BaIr$_2$O$_5$ (No. 123)
functional: r²SCAN
density: 9.71 g/cm³
energy above competing phases: 234 meV/atom
cohesive energy: 5.07 eV/atom
states at Fermi level: 0.28 per eV per atom

TiPt$_3$Sb$_5$ (No. 4)
functional: r2SCAN+rVV10
formation energy: -0.51 eV per atom

ScMn3P3 (Cm)
functional: r2SCAN+rVV10
largest atomic moment: 3.62 μB
magnetisation: 0.08 T
size of the spin polarisation at Fermi level: 5 %
lead of parallel spins over the best other order: -112 meV per magnetic atom

Hg3(BH4)2Te2 (I213)
functional: HSE06 with spin-orbit coupling
excess of the least direct gap over the band gap by HSE06 with spin-orbit coupling: 0.00 eV
narrowing of HSE06's band gap by spin-orbit coupling: 0.21 eV

SrTiC (No. 129)
functional: r²SCAN
density: 3.66 g/cm³
energy above competing phases: 424 meV/atom
cohesive energy: 4.93 eV/atom
states at Fermi level: 0.47 per eV per atom

CdSn$_3$As$_2$ (No. 156)
functional: r2SCAN+rVV10
formation energy: -0.04 eV per atom

V$_2$MoSe$_6$ (No. 194)
functional: r2SCAN+rVV10
volume: 20.6 Å³ per atom

Co8Ge (R-3)
functional: r²SCAN
shear modulus: 85 GPa
Young's modulus: 222 GPa

Sr$_3$NiZn$_2$Sb$_4$ (No. 28)
functional: r²SCAN
net magnetic moment: 0.00 μB per atom

ScAsO$_4$ (No. 88)
functional: r²SCAN
bulk modulus: 177 GPa

ZnNiTiO(PO4)2 (Pnma)
functional: r2SCAN+U
computed band gap: 3.69 eV

Fe$_2$UO$_6$(10-10) surface (No. 162)
functional: r²SCAN
surface energy: 1.13 J/m²

CaCoSiH (No. 129)
functional: r²SCAN
formation energy: -0.53 eV per atom

LiNbFeGa (F-43m)
functional: GGA-PBEsol
largest atomic moment: 0.90 μB
magnetisation: 0.20 T
size of the spin polarisation at Fermi level: 39 %
lead of parallel spins over the best other order: 9 meV per magnetic atom

Fe$_3$CoAs$_4$ (No. 6)
functional: r²SCAN
remark: the magnetic order is undecided
largest atomic moment: 2.24 μB
magnetisation: 0.00 T
size of the spin polarisation at Fermi level: 0.00 %
lead of parallel spins over the best other order: -109 meV per magnetic atom

Li$_2$Lu$_3$HfTa$_2$O$_{11}$N (No. 1)
functional: r²SCAN
volume: 12.6 Å³ per atom

V$_5$WO$_{15}$ (No. 8)
functional: SCAN
remark: the magnetic order is undecided
net magnetic moment: 0.05 μB per atom

Fe$_2$SiO$_3$Se (No. 55)
functional: r2SCAN+rVV10
density: 4.00 g/cm³
energy above competing phases: 88 meV/atom
cohesive energy: 5.45 eV/atom

SrCa$_2$BiN$_3$ (No. 35)
functional: r²SCAN
remark: the magnetic order is undecided
net magnetic moment: 0.01 μB per atom

Na$_2$ZnSn (No. 194)
functional: r2SCAN with spin-orbit coupling
inversion energy by r2SCAN (negative if inverted): 0.30 eV

Cu2V6O15 (C2/m), double counting: following, bands: pbesol, kelvin: 600
functional: PBEsol+DMFT at 600 K
magnetic ions' share of the states at the poorer edge of the gap by DMFT, taken as 0 if there is no gap or a wide band sets it: 0.00 %

V$_2$SiS$_4$ (No. 227)
functional: r²SCAN
bulk modulus: 98 GPa

Cs$_7$TlMg$_4$CoMn$_3$(CN)$_{24}$ (No. 160)
functional: r²SCAN
computed band gap: 0.00 eV

ScNi$_4$Si$_3$ (No. 11)
functional: r²SCAN
density: 5.94 g/cm³
energy above competing phases: 67 meV/atom
cohesive energy: 5.23 eV/atom
states at Fermi level: 0.55 per eV per atom